Calculated properties

According to DD-PBE0, an O vacancy in amorphous InGaZnO4 (cooled at 3 K/ps) (mean over sites) (remark: a learned potential made the glass; not checked against measurements; leaves out sites that trap nothing, so probably too deep for the whole film; some of its traps are shallow in r2SCAN, and may ionise in a larger cell) has a transition level below conduction band (+2/0) of 0.30 eV, a transition level below conduction band (+2/0, after any downhill hop at each charge) of 0.16 eV and a transition level below conduction band (+2/0, with both charges kept at one site) of 0.54 eV.
According to HISS, a Fe_i center in alpha-quartz silica (net spin 3 μB at charge +1 and 4 μB at charge 0, in a metastable form at charge +1) (remark: one vibration describes it poorly; such values missed their lab check) has a Huang Rhys factor (charge +1, from the geometry of charge 0) of 83, an effective phonon energy (charge +1, along the +1/0 configuration coordinate) of 46 meV, an effective phonon energy (charge 0, along the +1/0 configuration coordinate) of 23 meV and an emission width at 0 K (hole capture at charge 0) of 0.53 eV.